DFT results

LaRhSi3 (I4mm, tetragonal), (100)-oriented surface, t_film = 8.5 Å | PBE (remark: doubtful: the k-mesh, or the interpolation on it, may be too coarse) | density of states N(E) averaged over approximately EF ± 0.2 eV: 0.453 states/eV per atom
NiGaS2Br2 (Pmm2, orthorhombic) | LDA (remark: doubtful) | density of states N(E) averaged over approximately EF ± 0.2 eV: 0.508 states/eV per atom | maximum local spin moment: 0.000 Bohr magnetons
δ′-Ti2N (I4_1/amd, tetragonal), (001)-oriented surface, t_film = 8.9 Å | PBE | density of states N(E) averaged over approximately EF ± 0.2 eV: 0.579 states/eV per atom
NiAl2 (P2_1/m, monoclinic), (010)-oriented surface, t_film = 4.2 Å | optB88-vdW | density of states N(E) averaged over approximately EF ± 0.2 eV: 0.536 states/eV per atom
LaTiGe2 (Cmcm, orthorhombic), (001)-oriented surface, t_film = 8.3 Å | LDA | density of states N(E) averaged over approximately EF ± 0.2 eV: 1.080 states/eV per atom
WMo4 (Fmmm, orthorhombic) | PBEsol | density of states N(E) averaged over approximately EF ± 0.2 eV: 0.594 states/eV per atom
Cu2Al3 (I4/mmm), (101) surface, 8.2 Å film | r²SCAN | density of states N(E) averaged over approximately EF ± 0.2 eV: 0.341 states/eV per atom
Hf2ZrNb2S10 (Cm, monoclinic), two-dimensional crystal, thickness of 2 layers | r2SCAN+D3(BJ) (remark: doubtful) | density of states N(E) averaged over approximately EF ± 0.2 eV: 0.343 states/eV per atom
CSi2 (P3m1), (11-20) surface, 4.8 Å film | LDA | density of states N(E) averaged over approximately EF ± 0.2 eV: 0.378 states/eV per atom
Ta2WSi6 (C222) | r²SCAN | density of states N(E) averaged over approximately EF ± 0.2 eV: 0.264 states/eV per atom
fluorite-type PtAl2 (Fm-3m, cubic), (110)-oriented surface, t_film = 12.6 Å | PBE | density of states N(E) averaged over approximately EF ± 0.2 eV: 0.427 states/eV per atom
cubic TiC | PBE | density of states N(E) averaged over approximately EF ± 0.2 eV: 0.148 states/eV per atom
TiVO4 (Cmmm, orthorhombic), (010)-oriented surface, t_film = 6.5 Å | PBEsol | density of states N(E) averaged over approximately EF ± 0.2 eV: 0.252 states/eV per atom | spin polarization near the Fermi level: 98.01 % | maximum local spin moment: 0.724 Bohr magnetons
1T-TiSe2, two-dimensional crystal, thickness of 2 layers | r2SCAN+rVV10 | density of states N(E) averaged over approximately EF ± 0.2 eV: 0.203 states/eV per atom
CoPdSi2 (P21), (100) surface, 9.3 Å film | PBE | density of states N(E) averaged over approximately EF ± 0.2 eV: 0.455 states/eV per atom
Ta2NbIr (Fm-3m), (110) surface, 9.0 Å film | r²SCAN | density of states N(E) averaged over approximately EF ± 0.2 eV: 0.703 states/eV per atom
FeNiAs4 (R-3m, rhombohedral), (11-20)-oriented surface, t_film = 6.1 Å | LDA (remark: doubtful) | density of states N(E) averaged over approximately EF ± 0.2 eV: 0.640 states/eV per atom
SrCo2As2 (I4/mmm), (101) surface, 3.7 Å film | PBEsol | density of states N(E) averaged over approximately EF ± 0.2 eV: 0.842 states/eV per atom | spin polarization near the Fermi level: -62.50 % | maximum local spin moment: 0.827 Bohr magnetons
CrPI (R3m, rhombohedral), two-dimensional crystal, thickness of 4 layers | rev-vdW-DF2 | density of states N(E) averaged over approximately EF ± 0.2 eV: 0.616 states/eV per atom | spin polarization near the Fermi level: 98.46 % | maximum local spin moment: 2.363 Bohr magnetons
WMo, (010) thin film, thickness ≈ 9 Å, indexed as {110} in the underlying cubic cell, Ru substituted for the outermost Mo | LDA | density of states N(E) averaged over approximately EF ± 0.2 eV: 1.177 states/eV per atom
CrFeCoZn (F-43m), (110) surface, 8.2 Å film | PBEsol (remark: doubtful) | density of states N(E) averaged over approximately EF ± 0.2 eV: 1.120 states/eV per atom | spin polarization near the Fermi level: -18.29 %
Cd4S3Te (R-3m, rhombohedral), (11-20)-oriented surface, t_film = 9.7 Å | r²SCAN | density of states N(E) averaged over approximately EF ± 0.2 eV: 0.138 states/eV per atom
PdNiSi2 (Pmn2_1, orthorhombic), (010)-oriented surface, t_film = 16.1 Å | PBEsol | density of states N(E) averaged over approximately EF ± 0.2 eV: 0.402 states/eV per atom
MgAg3, (100) thin film, ~8 Å thick, outermost Mg replaced by Ca | LDA (remark: doubtful) | density of states N(E) averaged over approximately EF ± 0.2 eV: 0.399 states/eV per atom
VS2 (P-3m1, trigonal), two-dimensional crystal, 1L | r2SCAN+D3(BJ) | density of states N(E) averaged over approximately EF ± 0.2 eV: 0.761 states/eV per atom
Heusler TiCo2Sn, (110)-oriented surface, t_film = 8.6 Å | PBE | density of states N(E) averaged over approximately EF ± 0.2 eV: 0.699 states/eV per atom | spin polarization near the Fermi level: 12.00 % | maximum local spin moment: 0.858 Bohr magnetons
FeNbSe4 (Cm, monoclinic), two-dimensional crystal, thickness of 2 layers | LDA (remark: doubtful) | density of states N(E) averaged over approximately EF ± 0.2 eV: 0.315 states/eV per atom
MnNiTe2 (R-3m), (11-20) surface, 7.6 Å film | AM05 (remark: doubtful) | density of states N(E) averaged over approximately EF ± 0.2 eV: 0.734 states/eV per atom | spin polarization near the Fermi level: 21.31 % | maximum local spin moment: 4.141 Bohr magnetons
TiMoTe4 (C2/m, monoclinic), two-dimensional crystal, thickness of 2 layers | rev-vdW-DF2 | density of states N(E) averaged over approximately EF ± 0.2 eV: 0.677 states/eV per atom
L10 NiFe (P4/mmm), (110) surface, 7.0 Å film | r²SCAN | density of states N(E) averaged over approximately EF ± 0.2 eV: 0.889 states/eV per atom | spin polarization near the Fermi level: -70.56 % | maximum local spin moment: 3.152 Bohr magnetons
VWSi4 (Cmmm, orthorhombic), (010)-oriented surface, t_film = 7.8 Å | PBE | density of states N(E) averaged over approximately EF ± 0.2 eV: 0.632 states/eV per atom
AuInSn (R-3m, rhombohedral), (0001)-oriented surface, t_film = 15.3 Å | PBE+D3 | density of states N(E) averaged over approximately EF ± 0.2 eV: 0.417 states/eV per atom